- InGaZnO₄ in the amorphous state, H atom (of a hydroxyl; nearest O at 0.988 and 1.72 Å; its O has Zn at 2.07 Å (which has 5 O), Zn at 2.09 Å (5 O), In at 2.26 Å (7 O)) at interstitial H (charge +1; as a hydroxyl; nearest metals Zn at 2.2 Å, Zn at 2.4 Å, Zn at 2.7 Å, In at 2.7 Å and In at 2.9 Å): r2SCAN meta-GGA (remark: such values missed their lab check, which had only other elements; a learned potential made the glass) ²H C_Q 0.223 MHz, quadrupolar asymmetry 0.04